Calculated properties

We ran r²SCAN on Hg2SeTe (P3m1, trigonal) and found that its unit cell dimension a is 4.516 angstrom, its c lattice constant is 7.398 angstrom, its density is 7.724 g/cm3, its mean nearest-neighbor separation is 2.726 angstrom and its Hg–neighbour distance averaged over the 4 closest atoms is 2.770 angstrom. We ran HISS on a neutral Au-on-Mg antisite in MgAuF5 (P-1) (28-atom cell) and found that its calculated maximum gap around the Fermi energy is 3.352 eV, its calculated energy of the lowest unoccupied state relative to the highest occupied state is 3.352 eV, its net spin magnetic moment per cell is 1 μB and its max. atomic spin moment ms is 0.651 μB. We ran optB88-vdW on a (1 0 0)-oriented TaMo3 surface (C2/m, monoclinic) (7.9 Å thick film) and found that its electronic DOS in a window of about ±0.2 eV centered on the Fermi energy is 0.923 states/eV per atom. When the neutral point defect Ag_Sb in Ag2SnSbTe4 (P2/m, monoclinic) (cell size N_atoms = 32) is calculated with r²SCAN, the electronic DOS in a window of about ±0.4 eV centered on the Fermi energy is 0.355 states/eV per atom. We ran GGA-PBEsol on a (0 1 0)-oriented Ag2ClBr surface (Fmm2, orthorhombic) (11.8 Å thick film) and found that its EA is 4.40 eV. We ran r²SCAN on a neutral Zn vacancy (next to 4 Ga and 8 Pd) in MgPd4Zn2Ga (P4/mmm) (32-atom cell) and found that its avg. 1NN radial relaxation around the defect (+ outward, − inward) is -0.036 angstrom and its displacement d_max of the most displaced host atom is 0.076 angstrom. We ran GGA-PBEsol on PbSnS2 (Pmmn, orthorhombic) and found that its unit cell dimension a is 4.103 angstrom, its b-axis length is 5.834 angstrom, its c lattice constant is 8.222 angstrom, its density is 6.582 g/cm3, its mean nearest-neighbor separation is 2.874 angstrom and its minimum interatomic distance is 2.854 angstrom. Experimentally, PbSnS2 (teallite, Pnma) has a density of 6.36 g/cm³. We ran r2SCAN+rVV10+SOC on the point defect Au_Ge in 2H-germanium (1-in-48 replacement) (remark: doubtful: it includes the strain energy of another functional's geometry) and found that its energy of substitution is 1.21 eV. We ran r²SCAN on the neutral point defect Cl_i in CsCu2Cl2I (P21/m, monoclinic) (cell size N_atoms = 24) and found that its net spin magnetic moment per cell is 1 μB and its max. atomic spin moment ms is 0.190 μB. We ran HSE on the (001) surface of NdP (Fm-3m) (5.8 Å film) and found that its max. atomic spin moment ms is 2.853 μB. When the point defect Cr_Bi in monoclinic Ba2BiTaO6 (1-in-4 replacement) is calculated with optPBE-vdW, the net spin magnetic moment per cell is 2.999 μB and the max. atomic spin moment ms is 2.732 μB. When the point defect Ge_Al in Ga2AlBAs4 (P-42m, tetragonal) (1-in-8 replacement) is calculated with HSE, the calculated maximum gap around the Fermi energy is 1.134 eV and the calculated energy of the lowest unoccupied state relative to the highest occupied state is 0.000 eV. When Ni2Pd2CuAg (P-1) is calculated with MACE-MPA-0 (machine-learned potential), the volume is 13.8 Å3/atom. When Au7CuSn8 (P-3m1) is calculated with SG4, the electronic DOS in a window of about ±0.4 eV centered on the Fermi energy is 0.358 states/eV per atom. When the point defect Bi_Sr in BaSr2AlO4F (I4/mcm, tetragonal) (1-in-8 replacement) is calculated with HSE, the unit cell dimension a is 6.955 angstrom, the c lattice constant is 11.18 angstrom, the doped-site bond distance d_avg, averaged over the 8 nearest neighbours is 2.725 angstrom and the relative change in volume per atom is 1.363 %. When a (10-10)-oriented Sc2Rh4ZnSn surface (R-3m, rhombohedral) (3.8 Å thick film) is calculated with vdW-DF (remark: doubtful: it includes the strain energy of another functional's geometry), the surface energy γ is 1.68 J m⁻². When Au substituting for Zn in ZnTe (P6422) (1 in 12) is calculated with WC (remark: doubtful: it includes the strain energy of another functional's geometry), the energy of substitution is 0.92 eV. We ran GGA-PBEsol on the point defect Zr_Hf in HfRhNiZn (I-4m2, tetragonal) (1-in-8 replacement) and found that its electronic DOS in a window of about ±0.4 eV centered on the Fermi energy is 0.387 states/eV per atom. We ran r²SCAN on Na6CrFeSi2C2O14 (Pm, monoclinic) (remark: not the ground state) and found that its ΔHf is -2.21 eV/atom. When AgCu9 (P4/mmm, tetragonal) is calculated with GGA-PBEsol, the volume is 11.9 Å3/atom. We ran r²SCAN on AgGeSiP3 (Cm, monoclinic) and found that its electronic DOS in a window of about ±0.2 eV centered on the Fermi energy is 0.052 states/eV per atom. We ran GGA-PBEsol on Sc2Ti2CBi2 (I4/mmm) and found that its volume is 19.0 Å3/atom. When the point defect Bi_Ti in Ti3Sn (Pm-3m, cubic) (1-in-24 replacement) is calculated with GGA-PBEsol, the electronic DOS in a window of about ±0.4 eV centered on the Fermi energy is 1.330 states/eV per atom. We ran r2SCAN+rVV10 on the neutral point defect Se_As in a sheet of MnAsSe4 (cell size N_atoms = 36) and found that its electronic DOS in a window of about ±0.4 eV centered on the Fermi energy is 0.261 states/eV per atom, its spin polarization near the Fermi level is 13.14 %, its net spin magnetic moment per cell is 15.02 μB and its max. atomic spin moment ms is 3.144 μB. We ran r²SCAN on the (010) surface of Bi2InS4I (C2/m) (3.9 Å film) and found that its valence band maximum below the vacuum level is 6.57 eV. We ran GGA-PBEsol on a neutral Ge-on-I antisite (next to 2 Ge) in Cs2GeI4 (I4/mmm) (35-atom cell) and found that its net spin magnetic moment per cell is 1 μB and its max. atomic spin moment ms is 0.343 μB. We ran AM05 on HfTaNbC3 (P3m1, trigonal) and found that its electronic DOS in a window of about ±0.4 eV centered on the Fermi energy is 0.414 states/eV per atom. We ran GGA-PBEsol on Cs3AgF4 (Immm, orthorhombic) and found that its lowest optical phonon frequency at Γ (imaginary shown as negative) is 36.41 1/cm. We ran SOGGA on a (10-11)-oriented Cu7Al6 surface (R-3m, rhombohedral) (12.4 Å thick film) (remark: doubtful: it includes the strain energy of another functional's geometry) and found that its surface energy γ is 1.52 J m⁻². When the point defect Mn_Cr in V3Cr (P4/mmm, tetragonal) (1-in-8 replacement) is calculated with GGA-PBEsol, the electronic DOS in a window of about ±0.4 eV centered on the Fermi energy is 1.306 states/eV per atom. When the point defect Si_Al in Nb2CuAl3 (R-3m, rhombohedral) (1-in-12 replacement) is calculated with r2SCAN+SOC (remark: doubtful), the energy of substitution is 0.11 eV. We ran HSE on the neutral point defect V_Cl (site 3 of 3) in Y4AlCl5 (P-1, triclinic) (30-atom supercell, referenced to the pure elements) (remark: doubtful: it includes the strain energy of another functional's geometry) and found that its defect formation enthalpy ΔHf is 4.43 eV.